Calculated properties

AgCuCrF6 in C2/c was studied in r2SCAN+U, where its shear elastic modulus equals 16.6 GPa, its elastic modulus equals 44.9 GPa, its ν equals 0.35, its D_calc equals 4.56 g/cm³, its bulk modulus equals 44.5 GPa and its universal anisotropy index A^U equals 1.1.

Hf2TiNi4As4 in Pm was studied in r²SCAN, where its shear elastic modulus equals 74.6 GPa, its elastic modulus equals 192 GPa, its ν equals 0.29, its D_calc equals 9.27 g/cm³, its bulk modulus equals 149 GPa and its universal anisotropy index A^U equals 0.09.

SnAs2 in Pa-3 was studied in r2SCAN+rVV10, where its shear elastic modulus equals 25.8 GPa, its elastic modulus equals 68.5 GPa, its ν equals 0.33, its D_calc equals 6.23 g/cm³, its bulk modulus equals 65.6 GPa and its universal anisotropy index A^U equals 0.81.

Within r²SCAN, Nb5Au in Cmmm is found to have a shear elastic modulus of 62.9 GPa, an elastic modulus of 169 GPa, a ν of 0.35, a D_calc of 10.3 g/cm³, a bulk modulus of 185 GPa and a universal anisotropy index A^U of 0.10.

Within r²SCAN, LaPd4Sb2 in P42/mnm is found to have a shear elastic modulus of 37.9 GPa, an elastic modulus of 103 GPa, a ν of 0.36, a D_calc of 9.59 g/cm³, a bulk modulus of 119 GPa and a universal anisotropy index A^U of 0.53.

LaAg7Zn5 in Imm2 was studied in r²SCAN, where its shear elastic modulus equals 24.9 GPa, its elastic modulus equals 68.7 GPa, its ν equals 0.38, its D_calc equals 8.93 g/cm³, its bulk modulus equals 93.4 GPa and its universal anisotropy index A^U equals 1.1.

ZnIn3AsSe4 in P1 was studied in r2SCAN+rVV10, where its shear elastic modulus equals 20.1 GPa, its elastic modulus equals 51.2 GPa, its ν equals 0.27, its D_calc equals 5.42 g/cm³, its bulk modulus equals 37.2 GPa and its universal anisotropy index A^U equals 1.1.

Within r²SCAN, Pd7Se4 in P21212 is found to have a shear elastic modulus of 28.9 GPa, an elastic modulus of 80.1 GPa, a ν of 0.39, a D_calc of 9.12 g/cm³, a bulk modulus of 112 GPa and a universal anisotropy index A^U of 1.1. Experimentally, it has a density of 9.39 g/cm³ (annealed at 405 C).